Calculated properties

r2SCAN meta-GGA gives YSc₂P₃ [Immm, no. 71] a plasma frequency of 2.34 eV, a rms Fermi velocity of 6.71 ×10⁵ m/s, a resistivity times mean free path of 61.5 ×10⁻¹⁶ Ω m², a lowest plasma frequency of 2.32 eV, a highest plasma frequency of 2.36 eV and a resistivity times mean free path along best axis of 60.4 ×10⁻¹⁶ Ω m².
r2SCAN meta-GGA predicts that Zr3RhPd2Zn3 [P-62m] has a plasma frequency of 2.98 eV, a rms Fermi velocity of 3.00 ×10⁵ m/s, a resistivity times mean free path of 17.9 ×10⁻¹⁶ Ω m², a lowest plasma frequency of 2.79 eV, a highest plasma frequency of 3.33 eV and a resistivity times mean free path along best axis of 14.4 ×10⁻¹⁶ Ω m².
r2SCAN meta-GGA gives SrPtGa₂Ge [Imm2, no. 44] a unscreened plasma energy of free electrons of 4.94 eV, a least unscreened plasma energy over polarisations of 4.27 eV, a lowest plasmon of 13.88 eV, a sunlight absorbed by an opaque piece of 43 %, a daylight through a 10 nm film of 21 % and a width of hyperbolic range of 0.00 eV.
r2SCAN meta-GGA gives Fe₁₄RuIr [Cmmm, no. 65] a states at the Fermi level per eV per atom of its element (Fe 3d) of 0.58, a states at the Fermi level per eV per atom of its element (Ru 4d) of 0.93 and a states at the Fermi level per eV per atom of its element (Ir 5d) of 0.51.